Simulation summary

| Formula | Symmetry | System | Functional | Result |
|---|---|---|---|---|
| Hf₃SSe₅ | R3, No. 146 | -0.5% biaxial strain in the (0001) plane | DFT (LDA) | hole mass (harmonic mean over directions) 0.245 m_e |
| Mg₃Zn₂Cd₃Te₈ | Pm, No. 6 | - | rSCAN | mean electron mass 0.13 m_e |
| BST 50/50 (BaSrTi₂O₆) | Amm2, No. 38 | -3% uniaxial strain along [001] | DFT-PBEsol | energy relative to the unstrained cell 8.593 meV/atom; uniaxial stress, positive in tension -7.628 GPa |
| MgZn₂O₃ | P3m1, No. 156 | -0.75% biaxial strain in the (0001) plane | PET-OMat-S (machine-learned potential) | volume 12 Å³/atom |